Simulation summary

formula; system; functional; smallest Nb-Nb separation within the cluster [Å]; d_min(Al_surf) [Å]; cluster-projected net spin moment, Hirshfeld scheme [μB]; adhesion energy relative to the free cluster frozen in its supported geometry (positive = bound) [eV]
a 6-atom Nb cluster on Al(111); lowest flat-lying form; r²SCAN+rVV10; 2.29; 2.62; 0.7; 14.29